DFT results

Task: estimate the HISS result for a dangling bond of C3≡Si• type near the Al2O3/4H-SiC(0001) interface (0.8 Å into the 4H-SiC from interface 1, the Si face, (0001), of 4H-SiC against Al2O3, total charge +1, reaction: Si-H → bare Si + H in a nearby bond) (remark: one path at one site in one model; the end is hardly a minimum; the same calculation in HSE06 missed its lab check).
Answer: energy of the final state relative to the neutral passivated site alone and a hole at the valence edge of 4H-SiC 2.05 eV

Task: estimate the HISS result for a Si dangling bond bonded to two C atoms and one N atom near the interface between nitrided SiO2 and 4H-SiC(11-20) (0.6 Å into the 4H-SiC from interface 1, total charge +1, reaction: among the atoms of Si-H, a step that forms C-H) (remark: one path at one site in one model; the end differs between HSE06 and r2SCAN; the same calculation in HSE06 missed its lab check).
Answer: energy of the final state relative to the neutral passivated site alone and a hole at the valence edge of 4H-SiC 1.81 eV